Simulation summary

- BaPdAg2In4 intermetallic in #166, (10-10) surface, 6.7-Å-thick slab: HSE06 hybrid DFT work function Φ 3.7 eV
- Sm2Mo2C3 in C2/m, (110) surface, 9.8 Å film: DFT (PBEsol) work function Φ 2.8 eV
- IrCo intermetallic in #166, (10-11) surface, 9.1-Å-thick slab: r2SCAN meta-GGA (remark: doubtful: the cells may differ in a second way, such as a distortion that only some of them made, so their differences needn't come from the stated change) work function Φ 5.0 eV
- V2CAs2 in #166, two-dimensional crystal, layer number N = 1: rVV10 work function Φ 5.1 eV
- VRu2Ga in Fm-3m, (110) surface, 8.4 Å film: DFT (PBEsol) work function Φ 4.7 eV
- MgLaGa2Al intermetallic in #119, (100) surface, 10.8-Å-thick slab: v2-sregTM work function Φ 3.9 eV
- Pd3Ni intermetallic in #194, (0001) surface, 8.8-Å-thick slab: r2SCAN meta-GGA work function Φ 5.0 eV
- TaNb2W8 in C2/m, (001) surface, 20.6 Å film: HSE06 hybrid DFT work function Φ 3.8 eV
- titanium tungsten molybdenum carbide (Ti2WMoC4) in #160, (11-20) surface, 6.1-Å-thick slab: DFT (PBEsol) work function Φ 4.2 eV
- Ru2Ni2Cu intermetallic in #139, (110) surface, 3.7-Å-thick slab: HSE06 hybrid DFT work function Φ 4.8 eV
- IrNi4, (100) film, about 8 Å thick ({310} on the underlying cubic axes), with Cu for the outermost Ni: vdW-DF-cx work function Φ 4.6 eV
- magnesium platinum silver oxide (Mg2PtAg3O6), film, in (010) orientation,, approximately 14 Å in thickness, {11-20}-oriented with respect to the parent hexagonal axes: HISS work function Φ 5.8 eV
- MgZrPdZn intermetallic in #216, (110) surface, 4.6-Å-thick slab: HSE06 hybrid DFT work function Φ 3.8 eV
- Ta2Nb9 intermetallic in #12, (001) surface, 18.6-Å-thick slab: DFT (PBEsol) work function Φ 3.9 eV
- BaAg2Al2 intermetallic in #129, (100) surface, 9.2-Å-thick slab: SOGGA work function Φ 3.3 eV
- Ba2AuCu intermetallic in #225, (110) surface, 8.2-Å-thick slab: r2SCAN meta-GGA work function Φ 2.3 eV